Calculated properties

HSE06 predicts that the Ni_Pt defect in tetragonal Ga₄PtRu₂ (space group I4/mmm, tetragonal) (substituted fraction x = 1/4) (remark: doubtful: it includes the strain energy of another functional's geometry) has a substitution energy of 0.44 eV. HSE06 gives the Cu_Cd defect in tetragonal CdBeGe₂P₄ (space group I4̄, tetragonal) (substituted fraction x = 1/5) a substitution energy of 0.72 eV. PET-MAD-S 1.6 (machine-learned potential) predicts that the Ba_Sr defect in monoclinic Zn₂Ca₂Sr (space group C2/m, monoclinic) (substituted fraction x = 1/5) has a substitution energy of 0.03 eV. r2SCAN+rVV10 predicts that the Cu_Pt defect in cubic Pt₂Ba (space group Fd3̄m, cubic) (substituted fraction x = 1/16) has a substitution energy of 1.20 eV.